First-principles data

[PBEsol] LaIrPdSb2 (space group P4/nmm), -4.5% uniaxial strain along [001], other dimensions held: computed band gap = 0.00 eV
[rVV10] S2As2O9 (space group P21/c), at 2 GPa: computed smallest direct gap = 4.110 eV
[r2SCAN] BaAgPO4 (space group I-4): onset of strong absorption (10 per μm) = 5.912 eV, reflectance at 589 nm = 6.663 %, refractive index at 589 nm = 1.696, extinction coefficient at 589 nm = 0.000, refractive index at 193 nm = 2.128, extinction coefficient at 193 nm = 0.408
[r2SCAN+D3(BJ)] TaWNb2S8 (space group P3m1): computed band gap = 0.00 eV
[mBJ] stannite Cu2CdSiTe4 (space group I-42m): hole mass (harmonic mean over directions) = 0.324 m_e
[r2SCAN] Au2Cu (space group Fmmm), I4mm order: density of states within about 0.4 eV of the Fermi level = 0.272 states/eV per atom, energy relative to the I4/mmm order = -0.062 meV/atom
[r2SCAN+SOC] Mn2Li3Au3 (space group Pmmm) (remark: not the ground state): density of states within about 0.2 eV of the Fermi level = 0.413 states/eV per atom, largest spin moment on one atom = 4.098 μB, largest orbital moment on one atom, in size = 0.035 μB
[r2SCAN] Zr3Pt2NiSi3 (space group P3m1), on the lattice of Ti3Pt2NiSi3: computed smallest direct gap = 1.484 eV
[PET-OMat-S (machine-learned potential)] La2Ir3CuGa4 (space group P-4m2): volume = 19.3 Å³ per atom
[HISS] Ba2MnP2O8 (space group C2/m): magnetic moment = 0.38 μB per atom
[PBEsol] Ti3MnPd4 (space group P4/mmm), -2.4% biaxial strain in the (001) plane: density of states within about 0.2 eV of the Fermi level = 0.647 states/eV per atom, energy relative to the unstrained cell = 7.553 meV/atom, mean in-plane stress, positive in tension = -2.997 GPa
[PBEsol] PbSn4Se5 (space group C2/m), +2.4% biaxial strain in the (001) plane: volume = 27.5 Å³ per atom
[r2SCAN] IrPb (space group Cmcm): density of states within about 0.4 eV of the Fermi level = 0.545 states/eV per atom
[r2SCAN] Y2Co5P2 (space group P4/mmm): volume = 13.9 Å³ per atom
[EAM (force field)] TiNiCu2 (space group F-43m): energy relative to the P4/nmm structure = -4.74 meV/atom
[EAM (force field)] ZrPt4Au4 (space group I4/mmm): elastic constant C44 = 33.30 GPa, Poisson's ratio (Hill average) = 0.444, longitudinal speed of sound in a polycrystal = 3.327 km/s, transverse speed of sound in a polycrystal = 1.052 km/s, elastic Debye temperature = 138.7 K